[r2SCAN] HfWSi (Pnma): cell parameter a = 6.902 Å, lattice parameter b = 3.503 Å, unit-cell edge length c = 8.149 Å, ρ_calc = 13.16 g/cm³, mean NN distance = 2.579 Å, shortest interatomic distance = 2.514 Å